At the TASK on r2SCAN geometries level, Si3Ge (P-4m2) with Ti on 6.25% of the Ge sites (7.5×10²⁰ cm⁻³) (ordered alloy, periodic array of neutral dopants, at the undoped r2SCAN lattice, no spin-orbit coupling) (remark: not checked against measurements) shows a mean energy of the Ti d level in the conduction band (above the valence band edge) of 1.51 eV, a bottom of the Ti d level in the conduction band (above the valence band edge) of 0.80 eV, a top of the Ti d level in the conduction band (above the valence band edge) of 2.64 eV, a filling of the Ti d level in the conduction band of 0.0 % and a share on Ti of the Ti d level in the conduction band of 55 %.